Computed values

r²SCAN run on Au10Ag2Cu21Pd3 in Pmmm finished: bulk modulus = 158 GPa
r2SCAN+U run on Cr3Tl2O12 in P2_1/c finished: bulk modulus = 22 GPa
r²SCAN run on Hf3MnBe5 in P-62m finished: bulk modulus = 120 GPa
r2SCAN+rVV10 run on Hf2Y3RbO9 in P2_1 finished: bulk modulus = 133 GPa